DFT-PBE run on trigonal YNdO₃ (yttrium neodymium oxide) [P3m1] (remark: doubtful: the run may have ended in a false, metastable or unconverged electronic or spin state) finished: computed band-gap energy = 0.5 eV